Crystal & System & Theory & Remark & top-contact Schottky barrier for electrons minus that of the stoichiometric contact [eV] \\
\hline
MFM capacitor at 0 V (ferroelectric: tetragonal P4mm PbTiO$_3$ (001), both electrodes: Pt (001)) & 17 cation planes thick, ending in TiO2, fcc Pt strained to fit the film, abrupt single-domain model, with Zr in place of all the outermost cations at its top interface, polarized toward the top interface & PBEsol on r2SCAN+rVV10 geometries & not checked against measurements; a band edge is near the Fermi level in r2SCAN+rVV10, so carriers may spill into the film & 1.39 \\